{"formula": "hexagonal molybdenum monoarsenide", "sg": "P6_3/mmc, no. 194", "case": "at the lattice parameters of CrAs", "xc": "DFT-PBEsol", "mean distance to the nearest neighbour [Å]": 2.489, "mean distance from the Mo site to its 8 nearest neighbours [Å]": 2.559}
{"formula": "Si3GeN4SeO", "sg": "P1", "case": "-1.5% biaxial strain in the (100) plane", "xc": "CHGNet 0.3.0+D3(BJ) (machine-learned potential)", "volume [Å³ per atom]": 12.9}
{"formula": "Hf3ZrO8", "sg": "P-4m2", "xc": "hybrid DFT (HSE06)", "calculated band gap [eV]": 6.07}
{"formula": "rock-salt zirconium nitride", "xc": "TPSS", "density of states within about 0.2 eV of the Fermi level [states/eV per atom]": 0.323, "mean Fermi velocity [10⁵ m/s]": 10.44}
{"formula": "monoclinic Zr2Ti2Si3Ge", "sg": "Pm, no. 6", "case": "under biaxial strain of +2.4% in the (100) plane, other dimensions fixed", "xc": "DFT (LDA)", "density of states within about 0.2 eV of the Fermi level [states/eV per atom]": 0.360, "energy relative to the unstrained cell [meV/atom]": 19.46, "mean in-plane stress, positive in tension [GPa]": 7.733}
{"formula": "Li3Bi2PS6", "sg": "P-3m1", "xc": "DFT (LDA)", "remark": "doubtful", "hole mass (harmonic mean over directions) [m_e]": 2.136}
{"formula": "LiBiO3", "sg": "R-3c", "xc": "DFT-PBE", "electron effective mass [electron masses]": 0.54}
{"formula": "rhombohedral LiAlSn2O6", "sg": "R3, no. 146", "xc": "DFT-PBEsol", "volume [Å³ per atom]": 10.6}